Computed values

N12 gives monoclinic Cd3Zn13Au2Se12Te6 (#8) (middle impurity pair) (remark: doubtful: it includes the strain energy of another functional's geometry) a pairwise interaction energy ΔE_int (positive = repulsive) of -0.162 eV.
r²SCAN+D3(BJ)-ATM gives monoclinic Ga2Al5GeSb8 (#5) (middle impurity pair) a pairwise interaction energy ΔE_int (positive = repulsive) of -0.007 eV.
HSE gives monoclinic Ba3CaRu2O8Cl (#12) (near configuration) (remark: doubtful: it includes the strain energy of another functional's geometry) a pairwise interaction energy ΔE_int (positive = repulsive) of -6.603 eV.
PET-OMAD-S (machine-learned potential) gives tetragonal Ag8PdZnAl2 (#99) (middle impurity pair) a pairwise interaction energy ΔE_int (positive = repulsive) of -0.063 eV.
LDA predicts that tetragonal Ta9VMo6 (#99) (middle impurity pair) (remark: doubtful: it includes the strain energy of another functional's geometry) has a pairwise interaction energy ΔE_int (positive = repulsive) of -0.032 eV.
optPBE-vdW gives triclinic La2Ti13Se12 (#1) (near configuration) (remark: doubtful: it includes the strain energy of another functional's geometry) a pairwise interaction energy ΔE_int (positive = repulsive) of 0.499 eV.
PET-OMat-S (machine-learned potential) predicts that rhombohedral Nb2Sb12Te21 (#148) (two widely spaced dopants) (remark: doubtful: it includes the strain energy of another functional's geometry) has a pairwise interaction energy ΔE_int (positive = repulsive) of 0.154 eV.
r²SCAN+SOC predicts that Zr5TaCoGa2 (Ama2) (far pair) (remark: doubtful: it includes the strain energy of another functional's geometry) has a pairwise interaction energy ΔE_int (positive = repulsive) of 0.014 eV.